Task: estimate the MACE-MPA-0+D3(BJ) (machine-learned potential) result for Y4O4I3Br [Cm, #8].
Answer: mean atomic volume 23.0 A^3/atom

Task: estimate the optB88-vdW result for IrPtAl4 [C2/m, #12].
Answer: calculated electronic band gap 0.00 eV